First-principles data

PBEsol run on SbTeS (C2/m) finished: density = 5.139 g/cm³, mean distance to the nearest neighbour = 2.566 Å, lattice constant a = 16.12 Å, lattice constant b = 4.113 Å, lattice constant c = 5.871 Å, β of the conventional cell = 110.9 °
r2SCAN+D3(BJ) run on HfSnSe4 (P2/m) finished: density = 6.531 g/cm³, mean distance to the nearest neighbour = 2.678 Å, mean distance from Sn to its 6 nearest neighbours = 2.713 Å, mean distance from Hf to its 6 nearest neighbours = 2.683 Å
PBEsol run on Hf4ZnSnC2 (P-6m2) finished: density = 11.61 g/cm³, mean distance to the nearest neighbour = 2.439 Å, lattice constant a = 3.273 Å, lattice constant c = 14.21 Å, mean distance from the C site to its 6 nearest neighbours = 2.255 Å
rev-vdW-DF2 run on GaHgBr (P3m1, No. 156) finished: density = 6.448 g/cm³, mean distance to the nearest neighbour = 2.959 Å, lattice constant a = 4.396 Å, lattice constant c = 5.389 Å, mean distance from the Br site to its 3 nearest neighbours = 2.937 Å
HSE06 run on ZnMn₃S₂Te₂ (R3m, No. 160) (remark: not the ground state) finished: density = 4.276 g/cm³, mean distance to the nearest neighbour = 2.497 Å, lattice constant a = 4.222 Å, lattice constant c = 41.47 Å, mean distance from the Mn site to its 4 nearest neighbours = 2.606 Å
r2SCAN run on Pd₄La₂CaSrAs₄ (C2/m, No. 12) finished: density = 6.953 g/cm³, mean distance to the nearest neighbour = 2.731 Å, lattice constant a = 18.25 Å, lattice constant b = 4.322 Å, lattice constant c = 7.512 Å, β of the conventional cell = 114.2 °
r2SCAN run on In2Ga4As3NSb2 (P1) finished: density = 5.716 g/cm³, mean distance to the nearest neighbour = 2.310 Å, lattice constant a = 7.020 Å, lattice constant b = 7.048 Å, lattice constant c = 7.078 Å, mean distance from As to its 4 nearest neighbours = 2.532 Å
r2SCAN run on Ga₅PtZr₃ (P6̄2m, No. 189) finished: density = 8.682 g/cm³, mean distance to the nearest neighbour = 2.645 Å, lattice constant a = 6.657 Å, lattice constant c = 4.074 Å, mean distance from the Pt site to its 9 nearest neighbours = 2.684 Å
r2SCAN run on SiSnGe₂O₈ (Imm2, No. 44) finished: density = 6.052 g/cm³, mean distance to the nearest neighbour = 1.843 Å, lattice constant a = 6.233 Å, lattice constant b = 6.353 Å, lattice constant c = 5.821 Å, mean distance from the Si site to its 6 nearest neighbours = 1.818 Å
r2SCAN run on BiTe₂ (C2/m, No. 12) finished: density = 6.990 g/cm³, mean distance to the nearest neighbour = 2.856 Å, lattice constant a = 16.21 Å, lattice constant b = 4.503 Å, lattice constant c = 6.279 Å, β of the conventional cell = 105.8 °
r2SCAN run on GeSn9 (R3m) finished: density = 5.559 g/cm³, mean distance to the nearest neighbour = 2.784 Å, lattice constant a = 4.588 Å, lattice constant c = 56.10 Å, mean distance from the Sn site to its 4 nearest neighbours = 2.817 Å
PBEsol run on Pb₃SrS₄ (Pm3̄m, No. 221) finished: density = 6.708 g/cm³, mean distance to the nearest neighbour = 2.959 Å, lattice constant a = 5.918 Å, mean distance from Pb to its 6 nearest neighbours = 2.959 Å, mean distance from Sr to its 6 nearest neighbours = 2.959 Å